Computed values

The (H_i–Mg_Ga) defect complex in ZB gallium(III) arsenide (global-minimum configuration found for each charge state) was studied in HSE06 hybrid DFT (remark: the pair may not be bound; it may have changed its form), where its (0/-2) transition level above the valence band maximum under -2% biaxial (001) in-plane strain, for the lowest-energy orientation equals 1.209 eV.